DFT results

At the ωB97M-V//ωB97X-D3(BJ) level, the gas-phase dissociative ionization e⁻ + AlCl2(dmp) → AlCl(dmp)⁺ + Cl + 2 e⁻ (dmp: 3-dimethylaminopropyl) (remark: not checked against measurements) shows a thermochemical threshold at 0 K of 10.67 eV.